Simulation summary

DFT-r2SCAN gives Mg2RhO2(BO3) in Pbam an electron mass (along b) of 0.47 m_e, an electron mass (along a) of 3.4 m_e and an electron mass (along c) of 10 m_e.

DFT-r2SCAN gives quasi-skutterudite Sr3Rh4Sn13 in Pm-3n a states at Fermi level with spin-orbit coupling of 0.47 per eV per atom.